{"compound": "YSc2Al2N5 (yttrium scandium aluminum nitride)", "space_group": "No. 160", "system": "neutral v_Sc defect (site 2 of 2), 40-atom cell, from the pure elements", "method": "BLYP", "remark": "doubtful: it includes the strain energy of another functional's geometry", "formation enthalpy [eV]": 8.58}
{"compound": "HSi3", "space_group": "No. 164", "system": "two-dimensional (2D) nanosheet, 1 layer", "method": "rev-vdW-DF2", "thickness t measured between outermost atomic centres [angstrom]": 10.12, "unit-cell parameter a [angstrom]": 3.852}
{"compound": "GeIrPtSi", "space_group": "No. 31", "system": "(100) surface, 7.2 Å film", "method": "r²SCAN", "density of states within about 0.2 eV of the Fermi energy [states/eV per atom]": 0.472}
{"compound": "InAl2N3", "space_group": "Cm", "method": "LDA", "In–neighbour distance averaged over the 4 closest atoms [angstrom]": 2.117}